formula & symmetry & method & result \\
\hline
triclinic GaInZnTe2Se2 & P1, triclinic & r²SCAN+rVV10 & Zn RMS displacement per axis at 0 K 0.050 Å; In RMS displacement per axis at 0 K 0.042 Å; Ga RMS displacement per axis at 0 K 0.046 Å; Te RMS displacement per axis at 0 K 0.041 Å; Se RMS displacement per axis at 0 K 0.045 Å \\
monoclinic Zn2TeS & Cm, monoclinic & r²SCAN & Zn RMS displacement per axis at 0 K 0.049 Å; Te RMS displacement per axis at 0 K 0.038 Å; S RMS displacement per axis at 0 K 0.051 Å \\
orthorhombic CH3CsN2O & P2_12_12_1, orthorhombic & r²SCAN+rVV10 & Cs RMS displacement per axis at 0 K 0.050 Å; C RMS displacement per axis at 0 K 0.061 Å; O RMS displacement per axis at 0 K 0.075 Å; N RMS displacement per axis at 0 K 0.077 Å; H RMS displacement per axis at 0 K 0.133 Å \\
rhombohedral Ni2SrTeO6 & R3, rhombohedral & r²SCAN+U & Ni RMS displacement per axis at 0 K 0.041 Å \\
AgZnGaS3 & Cm & r²SCAN & Ag RMS displacement per axis at 0 K 0.053 Å; Zn RMS displacement per axis at 0 K 0.049 Å; Ga RMS displacement per axis at 0 K 0.044 Å; S RMS displacement per axis at 0 K 0.051 Å \\
orthorhombic CdHg2Te2Se & Cmc2_1, orthorhombic & r²SCAN+rVV10 & Hg RMS displacement per axis at 0 K 0.050 Å; Cd RMS displacement per axis at 0 K 0.050 Å; Te RMS displacement per axis at 0 K 0.044 Å; Se RMS displacement per axis at 0 K 0.047 Å \\
Ag2Ga2TeS3 & C2 & r²SCAN & Ag RMS displacement per axis at 0 K 0.055 Å; Ga RMS displacement per axis at 0 K 0.045 Å; Te RMS displacement per axis at 0 K 0.041 Å; S RMS displacement per axis at 0 K 0.053 Å \\
trigonal IrBaTeO6 & P312, trigonal & r²SCAN & Ba RMS displacement per axis at 0 K 0.039 Å; Ir RMS displacement per axis at 0 K 0.028 Å; Te RMS displacement per axis at 0 K 0.030 Å; O RMS displacement per axis at 0 K 0.057 Å \\
orthorhombic TlK2Br3 & Immm, orthorhombic & r²SCAN+rVV10 & K RMS displacement per axis at 0 K 0.067 Å; Tl RMS displacement per axis at 0 K 0.048 Å; Br RMS displacement per axis at 0 K 0.058 Å \\
monoclinic CoCu4Ge2S7 & C2, monoclinic & r²SCAN & Cu RMS displacement per axis at 0 K 0.051 Å; Co RMS displacement per axis at 0 K 0.046 Å; Ge RMS displacement per axis at 0 K 0.041 Å; S RMS displacement per axis at 0 K 0.049 Å \\
monoclinic Cs3VO8C & Cm, monoclinic & r²SCAN & Cs RMS displacement per axis at 0 K 0.050 Å; V RMS displacement per axis at 0 K 0.046 Å; C RMS displacement per axis at 0 K 0.059 Å; O RMS displacement per axis at 0 K 0.071 Å \\
tavorite-type FeSO4F & C2/c, monoclinic & r²SCAN+U & Fe RMS displacement per axis at 0 K 0.041 Å; S RMS displacement per axis at 0 K 0.040 Å; O RMS displacement per axis at 0 K 0.062 Å; F RMS displacement per axis at 0 K 0.063 Å \\
monoclinic NH4VO(PO4)·H2O & P2_1, monoclinic & r²SCAN+U+rVV10 & N RMS displacement per axis at 0 K 0.073 Å; H RMS displacement per axis at 0 K 0.145 Å; V RMS displacement per axis at 0 K 0.043 Å; P RMS displacement per axis at 0 K 0.044 Å; O RMS displacement per axis at 0 K 0.064 Å \\
trigonal CdMgSe2 & P3m1, trigonal & r²SCAN+rVV10 & Mg RMS displacement per axis at 0 K 0.062 Å; Cd RMS displacement per axis at 0 K 0.048 Å; Se RMS displacement per axis at 0 K 0.047 Å \\
InGa2As3 & Cc & r²SCAN+rVV10 & In RMS displacement per axis at 0 K 0.040 Å; Ga RMS displacement per axis at 0 K 0.043 Å; As RMS displacement per axis at 0 K 0.041 Å \\
tetragonal AgMnLa2As2O2 & P-4m2, tetragonal & r²SCAN & La RMS displacement per axis at 0 K 0.034 Å; Mn RMS displacement per axis at 0 K 0.047 Å; Ag RMS displacement per axis at 0 K 0.046 Å; As RMS displacement per axis at 0 K 0.045 Å; O RMS displacement per axis at 0 K 0.058 Å \\
rhombohedral YMn3B4O12 & R3, rhombohedral & r²SCAN+U & Y RMS displacement per axis at 0 K 0.037 Å; Mn RMS displacement per axis at 0 K 0.038 Å; B RMS displacement per axis at 0 K 0.052 Å; O RMS displacement per axis at 0 K 0.057 Å \\
Mn2RhSe4 & Cm & r²SCAN & Mn RMS displacement per axis at 0 K 0.050 Å; Rh RMS displacement per axis at 0 K 0.036 Å; Se RMS displacement per axis at 0 K 0.043 Å \\
monoclinic Al2GaAs3 & Cc, monoclinic & r²SCAN & Ga RMS displacement per axis at 0 K 0.043 Å; Al RMS displacement per axis at 0 K 0.051 Å; As RMS displacement per axis at 0 K 0.040 Å \\
Ba2InAlSe5 & Cmc21 & r²SCAN+rVV10 & Ba RMS displacement per axis at 0 K 0.041 Å; In RMS displacement per axis at 0 K 0.044 Å; Al RMS displacement per axis at 0 K 0.054 Å; Se RMS displacement per axis at 0 K 0.046 Å \\
monoclinic CdAg4Ge2S7 & Cc, monoclinic & r²SCAN & Ag RMS displacement per axis at 0 K 0.059 Å; Cd RMS displacement per axis at 0 K 0.049 Å; Ge RMS displacement per axis at 0 K 0.043 Å; S RMS displacement per axis at 0 K 0.055 Å \\
orthorhombic C5H9N2O8Tm & C222_1, orthorhombic & r²SCAN+rVV10 & N RMS displacement per axis at 0 K 0.087 Å; H RMS displacement per axis at 0 K 0.159 Å; Tm RMS displacement per axis at 0 K 0.033 Å; C RMS displacement per axis at 0 K 0.070 Å; O RMS displacement per axis at 0 K 0.072 Å \\
orthorhombic Ba3B2N4 & P2_12_12_1, orthorhombic & r²SCAN & Ba RMS displacement per axis at 0 K 0.040 Å; B RMS displacement per axis at 0 K 0.061 Å; N RMS displacement per axis at 0 K 0.071 Å \\
monoclinic FeLiP2O7 & P2_1, monoclinic & r²SCAN+U & Li RMS displacement per axis at 0 K 0.087 Å; Fe RMS displacement per axis at 0 K 0.040 Å; P RMS displacement per axis at 0 K 0.040 Å; O RMS displacement per axis at 0 K 0.058 Å \\